[r2SCAN] (110) tetragonal Ti₄VGa₅ surface in P4/mmm, t_film = 5.8 Å (remark: doubtful): mean distance to the nearest neighbour = 2.759 Å, distance between the film's outermost nuclei = 4.068 Å, shortest distance between two atoms = 2.678 Å
[r2SCAN] (110) tetragonal IrNi₃ surface in P4/mmm, t_film = 5.5 Å: mean distance to the nearest neighbour = 2.433 Å, distance between the film's outermost nuclei = 3.684 Å, shortest distance between two atoms = 2.390 Å
[r2SCAN] HfAgZn in I4mm, (110) surface, 10.8 Å film: mean distance to the nearest neighbour = 2.741 Å, distance between the film's outermost nuclei = 8.741 Å, shortest distance between two atoms = 2.681 Å
[r2SCAN] SrMgAu2Ge2 in P-3m1, (11-20) surface, 4.4 Å film: mean distance to the nearest neighbour = 2.740 Å, distance between the film's outermost nuclei = 2.583 Å, shortest distance between two atoms = 2.581 Å
[r2SCAN] (0001) rhombohedral Ta₃Mo₄ surface in R-3m, t_film = 13.0 Å: mean distance to the nearest neighbour = 2.675 Å, distance between the film's outermost nuclei = 11.62 Å, shortest distance between two atoms = 2.559 Å
[HSE06] (11-20) trigonal RaCa₂As₂ surface in P-3m1, t_film = 4.9 Å: mean distance to the nearest neighbour = 2.933 Å, distance between the film's outermost nuclei = 2.362 Å, shortest distance between two atoms = 2.846 Å
[PBEsol] CaIr₂B₂, film with its surfaces parallel to the (010) planes, approximately 9 Å thick, with Mg on the outermost Ca sites: mean distance to the nearest neighbour = 2.162 Å, height between the outermost atoms = 7.530 Å, distance from a replaced site to the nearest atom of the rest of the film = 2.763 Å
[r2SCAN] (110) tetragonal Mg₃HfPd₄ surface in P4/mmm, t_film = 11.5 Å: mean distance to the nearest neighbour = 2.699 Å, distance between the film's outermost nuclei = 9.321 Å, shortest distance between two atoms = 2.609 Å
[HSE06+D3] CdI2-type vanadium(II) bromide, two-dimensional crystal, number of layers: 4 (remark: not the ground state): mean distance to the nearest neighbour = 2.645 Å, height between the outermost atoms = 21.88 Å, mean spacing of the layers = 6.316 Å
[PBEsol] Sr2V2O7, (110) film, about 12 Å thick (on the ordered crystal's own axes), with S for the outermost O: mean distance to the nearest neighbour = 1.857 Å, height between the outermost atoms = 11.47 Å, distance from a replaced site to the nearest atom of the rest of the film = 2.173 Å
[PBEsol] NpTe in Fm-3m, (110) surface, 6.5 Å film: mean distance to the nearest neighbour = 3.009 Å, distance between the film's outermost nuclei = 4.596 Å, shortest distance between two atoms = 2.959 Å
[r2SCAN+D3(BJ)] monoclinic ordered PtSe₁.₄Te₀.₆ in Cm, two-dimensional crystal, number of layers: 2: mean distance to the nearest neighbour = 2.547 Å, height between the outermost atoms = 8.318 Å, mean spacing of the layers = 5.435 Å
[HSE06] (010) monoclinic Pb₅CdS₆ surface in C2/m, t_film = 12.3 Å: mean distance to the nearest neighbour = 2.687 Å, distance between the film's outermost nuclei = 10.65 Å, shortest distance between two atoms = 2.499 Å
[PBEsol] (11-20) trigonal Eu₂O₂S surface in P-3m1, t_film = 5.8 Å: mean distance to the nearest neighbour = 2.343 Å, distance between the film's outermost nuclei = 4.011 Å, shortest distance between two atoms = 2.192 Å
[r2SCAN] (10-10) hexagonal Mg₃Ir₂PdIn₃ surface in P-62m, t_film = 6.6 Å: mean distance to the nearest neighbour = 2.680 Å, distance between the film's outermost nuclei = 5.246 Å, shortest distance between two atoms = 2.652 Å
[HSE06] (11-20) ilmenite nickel titanate surface in R-3, t_film = 7.5 Å (remark: not the ground state): mean distance to the nearest neighbour = 1.873 Å, distance between the film's outermost nuclei = 6.913 Å, shortest distance between two atoms = 1.717 Å
[r2SCAN] (001) tetragonal YRu₄P₂ surface in P4₂/mnm, t_film = 5.6 Å: mean distance to the nearest neighbour = 2.397 Å, distance between the film's outermost nuclei = 3.736 Å, shortest distance between two atoms = 2.300 Å
[r2SCAN] WSi2C3 in Imm2, (010) surface, 4.8 Å film: mean distance to the nearest neighbour = 1.817 Å, distance between the film's outermost nuclei = 3.370 Å, shortest distance between two atoms = 1.756 Å
[HSE06] (100) tetragonal Li₂ZnSiS₄ surface in I-4, t_film = 13.8 Å: mean distance to the nearest neighbour = 2.211 Å, distance between the film's outermost nuclei = 13.79 Å, shortest distance between two atoms = 2.074 Å
[r2SCAN] Nb4W2Mo3 in P-3m1, (11-20) surface, 4.5 Å film: mean distance to the nearest neighbour = 2.596 Å, distance between the film's outermost nuclei = 2.274 Å, shortest distance between two atoms = 2.510 Å
[r2SCAN] (10-10) rhombohedral V₃Mo₃Sb₂ surface in R32, t_film = 4.1 Å: mean distance to the nearest neighbour = 2.465 Å, distance between the film's outermost nuclei = 3.157 Å, shortest distance between two atoms = 2.278 Å
[PBEsol] (0001) hexagonal TiCo₃ surface in P6₃/mmc, t_film = 18.5 Å: mean distance to the nearest neighbour = 2.460 Å, distance between the film's outermost nuclei = 16.40 Å, shortest distance between two atoms = 2.422 Å
[PBEsol] Pd7Ni5, (100) film, about 11 Å thick, with Cu for the outermost Ni: mean distance to the nearest neighbour = 2.535 Å, height between the outermost atoms = 9.240 Å, distance from a replaced site to the nearest atom of the rest of the film = 2.488 Å
[r2SCAN] (100) monoclinic AuAsO₃ surface in C2/m, t_film = 9.7 Å: mean distance to the nearest neighbour = 1.845 Å, distance between the film's outermost nuclei = 8.806 Å, shortest distance between two atoms = 1.683 Å
[r2SCAN] (100) orthorhombic ScHfAg surface in Pnma, t_film = 9.5 Å: mean distance to the nearest neighbour = 2.949 Å, distance between the film's outermost nuclei = 7.961 Å, shortest distance between two atoms = 2.886 Å
[r2SCAN] (110) tetragonal Ca₂PdIn surface in P4/mmm, t_film = 7.4 Å: mean distance to the nearest neighbour = 3.068 Å, distance between the film's outermost nuclei = 5.219 Å, shortest distance between two atoms = 2.863 Å
[r2SCAN] TiMoC in R3m, (11-20) surface, 9.1 Å film: mean distance to the nearest neighbour = 2.048 Å, distance between the film's outermost nuclei = 7.731 Å, shortest distance between two atoms = 1.999 Å
[PBEsol] (010) orthorhombic Co₃Si surface in Cmcm, t_film = 7.3 Å: mean distance to the nearest neighbour = 2.322 Å, distance between the film's outermost nuclei = 5.773 Å, shortest distance between two atoms = 2.291 Å
[PBEsol] FeCoGaSi in F-43m, (110) surface, 3.9 Å film: mean distance to the nearest neighbour = 2.386 Å, distance between the film's outermost nuclei = 2.733 Å, shortest distance between two atoms = 2.334 Å
[r2SCAN] Ti6WO12 in R-3, (11-20) surface, 9.0 Å film: mean distance to the nearest neighbour = 1.925 Å, distance between the film's outermost nuclei = 8.334 Å, shortest distance between two atoms = 1.824 Å
[r2SCAN] (110) cubic RhPdAgIn surface in F-43m, t_film = 4.5 Å: mean distance to the nearest neighbour = 2.710 Å, distance between the film's outermost nuclei = 2.723 Å, shortest distance between two atoms = 2.688 Å
[r2SCAN] (11-20) hexagonal SrPtSb surface in P-6m2, t_film = 6.8 Å: mean distance to the nearest neighbour = 2.821 Å, distance between the film's outermost nuclei = 4.856 Å, shortest distance between two atoms = 2.554 Å